Calculated properties

Within r2SCAN meta-GGA, N on O's site in amorphous InGaZnO4 of low density (5.53 g/cm³) (at an O site originally bonded to Ga at 1.87 Å, In at 2.11 Å, In at 2.24 Å, In at 2.42 Å) (remark: a learned potential made the glass; not checked against measurements, and a related check on crystals missed; a single hole may be bound too weakly; one site in one model; includes a lasting rearrangement of the glass) is found to have a (+1/0) charge transition level below the CBM of 0.12 eV and a (+1/0) charge transition level above the VBM of 1.13 eV. Within HSE06 + Boltzmann transport with a constant mean free path, La$_3$Ni$_3$Zn in Cmcm (r²SCAN geometry, a < b < c setting) (remark: not checked against measurements) is found to have a transverse orbital magnetoresistance Δρ/ρ at Bλ = 100 T nm (averaged over three axes) of 3.5 %, a transverse orbital magnetoresistance Δρ/ρ at Bλ = 1000 T nm (averaged over three axes) of 71 %, an ordinary (orbital) longitudinal magnetoresistance averaged over three axes at a field–mean-free-path product of 100 T nm of 1.6 % and an ordinary (orbital) longitudinal magnetoresistance averaged over three axes at a field–mean-free-path product of 1000 T nm of 21 %. Within rev-vdW-DF2, a (130)-oriented surface of ScSi in Cmcm (outer planes as cut: Si/Sc/Sc/Si at depths of 0.0/0.4/0.8/1.2 Å, axes: 4.0 × 9.9 × 3.7 Å) (remark: not checked against measurements) is found to have a surface energy γ of 1.86 J/m^2. Within a collision-limit estimate on PBE0-D3(BJ), the gas-phase reaction SiCl3(SH) → SiCl3 + SH (remark: not checked against measurements) is found to have a log10(k∞,max/s⁻¹) at 200 °C of -22.4, a log10(k∞,max/s⁻¹) at 300 °C of -15.4 and a log10(k∞,max/s⁻¹) at 400 °C of -10.5. Within HSE06 hybrid DFT, YAgPb in P$\bar{6}$2m (r²SCAN geometry) is found to have a ⟨v$_F$⟩ of 4.10 ×10⁵ m/s. tetragonal (P42/nmc) HfO2 with La on 3.12% of the cation sites and Ta on 3.12% of the cation sites (stress-free, one quasi-random Hf30LaTaO64 cell) was studied in r2SCAN meta-GGA (remark: the same calculation in r2SCAN+rVV10 missed its lab check; the tetragonal cell is distorted, and is tetragonal only on average), where its energy difference from the polar Pca2_1 phase, E − E(Pca2_1) equals 66.0 meV per formula unit. Within transition-state theory on RPBE//r²SCAN+rVV10, the ligand transfer F* + Al(CH3)3 → CH3* + AlF(CH3)2, which hands CH3 to a top Al atom (originally bonded to 6 F) on six-coordinate site of α-AlF$_3$(01$\bar{1}$2) (A = 1.92 nm² per surface cell) (remark: r2SCAN+rVV10 missed its lab check on barriers; a higher saddle may lie on the way; a lower path may exist; much of the barrier may be the way back from a partly reacted state; the products lie above the transition state; the saddle may be that of another motion) is found to have a log10(rate/s⁻¹) per free site, from the gas at 1 Torr and 250 °C of -8.9, a log10(rate/s⁻¹) per free site, from the gas at 1 Torr and 350 °C of -7.6, a log10 k$_{ads}$→TS (s⁻¹) at 150 °C, adsorbed state as reactant of -2.3, a log10 k$_{ads}$→TS (s⁻¹) at 250 °C, adsorbed state as reactant of 0.8 and a log10 k$_{ads}$→TS (s⁻¹) at 350 °C, adsorbed state as reactant of 2.9. The reaction RuCp2 → Ru(C5H5)* + C5H5* (RuCp2 = bis(cyclopentadienyl)ruthenium) on amorphous WO$_3$ with 4.1 OH/nm² (model of the native oxide on W) (slab cell with a surface area of 1.46 nm²) was studied in HSE06-D3(BJ)//r²SCAN+rVV10 (remark: not checked against measurements; one patch of a glass that a learned potential made), where its reaction energy with the products still adsorbed, referenced to the separated reactants equals 1.99 eV. The (211) surface of Mo3Si in Pm-3n (outer planes as cut: Mo2Si2/Mo2/Mo2/Mo2Si2 at depths of 0.0/0.5/1.5/2.0 Å) was studied in rev-vdW-DF2 (remark: not checked against measurements), where its vacuum work function equals 4.32 eV. Ni on C's site in C in Fd-3m (charge -1, 3 unpaired electrons, no free-carrier scattering, 1e20 defects/cm³) was studied in r²SCAN + T-matrix and Boltzmann transport (remark: this method missed its lab check on dopants that give free carriers; leaves out scattering by the defect's spin or reorientation), where its mean rate of pure mass-difference scattering of phonons by defects at 4 THz equals 0.82 ns⁻¹, its mean rate of pure mass-difference scattering of phonons by defects at 6 THz equals 6.3 ns⁻¹, its mean rate of pure mass-difference scattering of phonons by defects at 8 THz equals 41 ns⁻¹, its mean rate of pure mass-difference scattering of phonons by defects at 12 THz equals 350 ns⁻¹, its mean rate of pure mass-difference scattering of phonons by defects at 16 THz equals 87 ns⁻¹ and its mean rate of pure mass-difference scattering of phonons by defects at 24 THz equals 74 ns⁻¹. An O atom (neighbours Zn at 1.93 Å (which has 4 O), Ga at 1.96 Å (4 O), In at 2.14 Å (5 O), In at 2.58 Å (6 O); 2.04 Å from the defect) at an O vacancy holding one H (charge -1; as H on metal; the missing O was bonded to 1 In, 2 Ga and 1 Zn; nearest metals Ga at 1.8 Å, In at 2.0 Å, In at 2.2 Å, Zn at 2.5 Å and In at 3.2 Å) in amorphous In-Ga-Zn oxide (In:Ga:Zn = 1:2:1) was studied in r2SCAN meta-GGA (remark: such values missed their lab check; a learned potential made the glass; the structure isn't a minimum in HSE06; metals trap two of the electrons, and in HSE06 such forms are almost never as stable as charge +1), where its ¹⁷O QCC (C_Q) equals 3.63 MHz and its electric field gradient asymmetry parameter equals 0.62. one Cl atom replacing one O atom in amorphous In-Ga-Zn oxide (In:Ga:Zn atomic ratio 10:1:1) (fourfold oxygen site, In–O bonds of 2.15, 2.15, 2.21 and 2.21 Å before substitution, ε$_F$ at the CBM, ½Cl$_2$ and ½O$_2$ as references) was studied in r2SCAN meta-GGA (remark: a learned potential made the glass; not checked against measurements; one site in one model), where its energy required to form the defect in charge state +1 equals 2.47 eV. Ru(CH3CH)Cp(CO)2 adsorbed on Ru(0001) was studied in rev-vdW-DF2 (remark: some starts fell apart, so it may be short-lived), where its maximum C-H bond length within the adsorbate equals 1.17 angstrom and its maximum C-O bond length within the adsorbate equals 1.27 angstrom. B-doped wurtzite AlN with B on 8.33% of cation sites ((0001)-oriented film at -3% biaxial strain, single Al$_{44}$B$_4$N$_{48}$ special quasirandom structure) was studied in GGA-PBEsol (remark: the same calculation in r2SCAN+rVV10 missed its lab check), where its k_t² equals 1.9 %. AlClI* → AlCl* + I* on the Al-terminated Al$_3$Ti(110) surface was studied in harmonic transition-state theory on rev-vdW-DF2 (remark: this method missed its lab check on barriers), where its log10 of the forward rate coefficient in s⁻¹ at 200 °C equals 10.4, its log10 of the forward rate coefficient in s⁻¹ at 300 °C equals 10.8, its log10 of the forward rate coefficient in s⁻¹ at 400 °C equals 11.1 and its log10 k$_b$ (s⁻¹ per site, unit coverages) at 300 °C equals 12.5. An O atom (bonded to 4 In; 2.84 Å from the defect) at an O vacancy holding two H (charge 0; as two H on metals; the missing O was bonded to 1 In and 2 Ga; nearest metals Ga at 1.8 Å, In at 2.1 Å, Ga at 2.9 Å, Ga at 3.0 Å and Ga at 3.3 Å) in amorphous In-Ga oxide (In:Ga = 1:1) was studied in LAK on r²SCAN geometries (remark: such values missed their lab check; a learned potential made the glass; includes a lasting rearrangement of the glass), where its ¹⁷O QCC (C_Q) equals 1.71 MHz. gaseous Re(O)Me (name: methyloxorhenium) was studied in B2GP-PLYP-D3(BJ)//ωB97X-D3(BJ) (remark: the singlet is spin-contaminated, so the true gap is probably about twice this), where its singlet–triplet electronic energy gap (E$_S$ − E$_T$) equals 0.33 eV. an extra Al atom in amorphous W64B20N16 (relaxed from the largest voids, mean over sites) was studied in RPBE on r²SCAN geometries (remark: the same calculation in r2SCAN missed its lab check; a learned potential made the glass; other atoms move most in some hops; single hops understate the barrier to diffusion), where its lowest barrier for a single hop equals 1.25 eV and its formation energy of the saddle-point configuration of the lowest-barrier hop, with μ_Al = E(bulk Al) equals 1.78 eV. the H$_3$O⁺-assisted aqueous reaction of HF with the low-k SiOCH model cluster Si(CH$_3$)(OH)$_2$-OH that breaks the Si–O bond (3 extra explicit H2O, [preassociated etchant] = 1 M, associative alternative to the lowest-energy path found) was studied in DLPNO-CCSD(T)/CBS//B3LYP-D4 plus ωB97M-V/SMD solvation (remark: this method missed its lab check), where its Gibbs free energy barrier at 25 °C (largest rise from the reactants or any preceding minimum) equals 75.1 kJ mol⁻¹. a free-standing (100) film of 6 cation layers cut from monoclinic (P21/c) ZrO2 (with 2 H2O taken up on each face per 28 Å² cell) was studied in PBEsol on r²SCAN+rVV10 geometries (remark: not checked against measurements; sensitive to the arrangement of H), where its absolute vacuum-level difference between the two surfaces equals 0.00 eV. Within B2GP-PLYP-D3(BJ)//ωB97X-D3(BJ), the gas-phase dissociative electron attachment e⁻ + ZrCpF3 → ZrF3 + Cp⁻ (remark: not checked against measurements) is found to have a thermochemical threshold at 0 K of 2.48 eV. Within B2GP-PLYP-D3(BJ)//ωB97X-D3(BJ), gaseous CoBr2⁺ (quintet, cation of: cobalt dibromide) (remark: the triplet is spin-contaminated, so the true gap may differ much; a ground state's spin is unsure) is found to have a ΔE$_{elec}$(triplet − quintet) of 0.52 eV. a pair of neutral O and S atoms in vacuum (lowest electronic state found, classical scattering, repulsive part of the potential, O projectile on a stationary S target, lab-frame energy) was studied in scalar-relativistic r²SCAN (remark: not checked against measurements), where its nuclear stopping cross section per target atom at a projectile energy of 150 eV equals 132 eV Å², its nuclear stopping cross section per target atom at a projectile energy of 450 eV equals 233 eV Å², its nuclear stopping cross section per target atom at a projectile energy of 1499 eV equals 322 eV Å² and its nuclear stopping cross section per target atom at a projectile energy of 4497 eV equals 383 eV Å². Within DD-PBE0 on HSE06 geometries, an O–N defect pair (O$_{C}$–N$_{C}$) in 4H-SiC (4H polytype, charge 0, spin 1/2, on the hexagonal site of C and the quasi-cubic site of C, about Cs symmetry, nucleus: Si with 3 C at 1.86 to 2.00 Å and 1 Si at 2.47 Å, 2.47 Å from the atom with the most spin) (remark: this charge is never the stable one; the isotropic part lacks core polarization) is found to have a ²⁹Si a$_{iso}$ of -25.0 MHz and an anisotropic HF interaction constant b for ²⁹Si (defined by A∥ = a + 2b) of -2.07 MHz.